Calculated properties

- Al2CoMn2B2 in Cmmm, #65: r2SCAN formation enthalpy -0.44 eV per atom
- MgSi0.875Ge0.125N2 in Pna21, #33, statistically disordered mixed crystal: r2SCAN formation enthalpy -1.29 eV per atom